First-principles data

* orthorhombic AgCuAl4 (space group Cmme): PBE N(E) within ~0.4 eV of E_F 0.342 states/eV per atom
* cubic Eu4SeS3 (space group Pm-3m): PBE (remark: doubtful) N(E) within ~0.4 eV of E_F 0.269 states/eV per atom, spin polarisation of the electronic states near the Fermi level 81.09 %
* monoclinic Si2GeC (space group Pm): r2SCAN N(E) within ~0.4 eV of E_F 0.064 states/eV per atom
* trigonal Co3Cu2 (space group P-3m1), substitutional ruthenium on the cobalt site (site 2 of 3), with 16.7% ruthenium: LDA N(E) within ~0.4 eV of E_F 0.907 states/eV per atom, spin polarisation of the electronic states near the Fermi level -17.98 %, cell spin magnetic moment 6.582 Bohr magnetons, maximum site-projected spin moment 1.577 Bohr magnetons
* orthorhombic Fe2CoNi5 (space group Pmmm), substitutional chromium on the iron site, 1 out of 8: PBEsol N(E) within ~0.4 eV of E_F 0.895 states/eV per atom, spin polarisation of the electronic states near the Fermi level -30.57 %, cell spin magnetic moment 38.84 Bohr magnetons, maximum site-projected spin moment 2.814 Bohr magnetons
* rock-salt tin arsenide (space group Fm-3m), substitutional germanium on the arsenic site, 1 out of 16: r2SCAN N(E) within ~0.4 eV of E_F 0.350 states/eV per atom
* monoclinic Hf2TiN3 (space group C2/m): optB86b-vdW N(E) within ~0.4 eV of E_F 0.385 states/eV per atom
* orthorhombic TiGeSi (space group Fdd2), neutral germanium vacancy, simulation box of 36 atoms: r2SCAN N(E) within ~0.4 eV of E_F 0.429 states/eV per atom
* trigonal Ga3AsSb2 (space group P3m1), neutral antimony vacancy (site 1 of 2), simulation box of 24 atoms: PBEsol (remark: doubtful) N(E) within ~0.4 eV of E_F 0.163 states/eV per atom
* Li3TlTe3 (space group Pm-3m): PBE N(E) within ~0.4 eV of E_F 0.376 states/eV per atom
* orthorhombic TiNbAl6 (space group Cmmm), neutral niobium vacancy, simulation box of 32 atoms: PBE N(E) within ~0.4 eV of E_F 0.345 states/eV per atom
* rhombohedral ZrHfCN (space group R3m), neutral zirconium antisite on the hafnium site, simulation box of 28 atoms: PBE N(E) within ~0.4 eV of E_F 0.242 states/eV per atom
* La3Y (space group P63/mmc), Ca substituting for Y, 1 in 6: WC N(E) within ~0.4 eV of E_F 1.720 states/eV per atom
* Ti4CN3 (space group Cmmm), neutral N vacancy (site 2 of 2), 32-atom cell: r2SCAN N(E) within ~0.4 eV of E_F 0.351 states/eV per atom
* orthorhombic Pt2AgZn (space group Pmmm), neutral platinum antisite on the zinc site, biaxial ε_∥ = +1% on (100) ≡ {100}_tet, 32 atoms/cell: PBEsol N(E) within ~0.4 eV of E_F 0.450 states/eV per atom
* monoclinic Al4HfZrC5 (space group Cm), substitutional nitrogen on the carbon site (site 5 of 5), 1 out of 15: PBE N(E) within ~0.4 eV of E_F 0.131 states/eV per atom
* monoclinic WTi3Si2Ge2 (space group Pm): r2SCAN N(E) within ~0.4 eV of E_F 0.540 states/eV per atom
* cubic Ba2CaOsO6 (space group Fm-3m), neutral barium vacancy, simulation box of 30 atoms: PBEsol (remark: doubtful) N(E) within ~0.4 eV of E_F 0.461 states/eV per atom
* monoclinic La2Pd2ZnSn (space group Pc): vdW-DF-cx N(E) within ~0.4 eV of E_F 0.695 states/eV per atom
* PdAuAg6 (space group P4/mmm), neutral Au-on-Pd antisite, 32-atom cell: r2SCAN N(E) within ~0.4 eV of E_F 0.238 states/eV per atom
* body-centered cubic niobium, substitutional tungsten, 1 out of 32: PBE N(E) within ~0.4 eV of E_F 1.342 states/eV per atom
* L21 ScCu2In, substitutional aluminum on the indium site, 1 out of 8: r2SCAN N(E) within ~0.4 eV of E_F 0.334 states/eV per atom
* trigonal Hf2SSe2Te (space group P3m1): optB88-vdW N(E) within ~0.4 eV of E_F 0.389 states/eV per atom
* orthorhombic ThPt2Si2 (space group Immm), with -1.2% equibiaxial strain applied parallel to (100): r2SCAN N(E) within ~0.4 eV of E_F 0.471 states/eV per atom
* monoclinic Pt3Zn3Al2 (space group Pm), neutral platinum vacancy (site 2 of 3), simulation box of 32 atoms: r2SCAN N(E) within ~0.4 eV of E_F 0.268 states/eV per atom
* Ag (space group Im-3m): vdW-DF-cx N(E) within ~0.4 eV of E_F 0.271 states/eV per atom
* hexagonal CaCuP (space group P6_3/mmc), substitutional lead on the copper site, 1 out of 8: SCAN (remark: doubtful) N(E) within ~0.4 eV of E_F 0.181 states/eV per atom
* orthorhombic Pd2GeSi (space group Pmc2_1), substitutional zinc on the silicon site, 1 out of 8: r2SCAN N(E) within ~0.4 eV of E_F 0.256 states/eV per atom
* Co7AuIn4 (space group P2/m), Zn substituting for In (next to 1 Au, 10 Co and 3 In), 1 in 8: PBEsol N(E) within ~0.4 eV of E_F 1.201 states/eV per atom, spin polarisation of the electronic states near the Fermi level -57.60 %, cell spin magnetic moment 15.29 Bohr magnetons, maximum site-projected spin moment 1.915 Bohr magnetons
* cubic Si4GeC3 (space group P-43m): SCAN (remark: doubtful) N(E) within ~0.4 eV of E_F 0.081 states/eV per atom
* orthorhombic LiTi2O4 (space group Imm2): RPBE N(E) within ~0.4 eV of E_F 0.239 states/eV per atom
* Pt4S3Se3Te2 (space group Pm): PBE+D3(BJ) N(E) within ~0.4 eV of E_F 0.248 states/eV per atom